r²SCAN run on N occupying the oxygen site in a-InGaZnO₄, at an O site originally bonded to Ga at 1.93 Å, Zn at 1.95 Å, Ga at 1.97 Å (remark: a learned potential made the glass; not checked against measurements, and a related check on crystals missed; a single hole may be bound too weakly; one site in one model; includes a lasting rearrangement of the glass) finished: transition level ε(+1/0) measured down from the CBM = 0.90 eV, transition level ε(+1/0) measured from the VBM = 0.64 eV